First-principles data

Q: What does RPA@r2SCAN give for SrBePH in P3m1?
A: The ΔH_f is -0.88 eV per atom.

Task: estimate the DFT-LDA result for the rubidium lithium sulfide RbLiS in P4/nmm.
Answer: computed VBM–CBM gap 2.90 eV

Q: What does PBEsol+DMFT give for Mn₂GaC MAX phase?
A: The largest long-lived d-shell local moment in the paramagnetic state is 1.641 μ_B, the maximum instantaneous local moment of a d shell is 2.451 μ_B and the quasiparticle mass renormalisation is 4.107.

Task: estimate the DFT (PBEsol) result for intermetallic Ba₂EuCaMg₂ in I4/mmm (remark: not the ground state).
Answer: ΔH_f -0.02 eV per atom